Computed values

PBEsol+D3(BJ) predicts that a freestanding sheet of cadmium iodide CdI2 [P-3m1] (layer count 2) has a VBM depth below vacuum of 6.3 eV.

hybrid DFT (HSE06) gives neutral Al on the Zn site in Ir-Zn-Al compound Ir2ZnAl [P4/mmm] (supercell of 32 atoms) an electronic density of states near the Fermi level (within about 0.4 eV) of 0.176 states/eV per atom.

HISS predicts that the (110) surface of Y5ScCu4 [P4/mmm] (4.8 Å film) has an electronic density of states near the Fermi level (within about 0.2 eV) of 0.712 states/eV per atom.

hybrid DFT (HSE06) predicts that the (11-20) surface of Ru2NiCu5 [P3m1] (3.9 Å film) (remark: doubtful: it includes the strain energy of another functional's geometry) has a surface formation energy of 1.7 J/m2.